| crystal | symmetry | method | theoretical band gap [eV] |
|---|---|---|---|
| KNaMg2P2 | P4mm | hybrid DFT (HSE06) | 2.19 |
| K₆NiSi₂O₈ | P1̄ | hybrid DFT (HSE06) | 4.44 |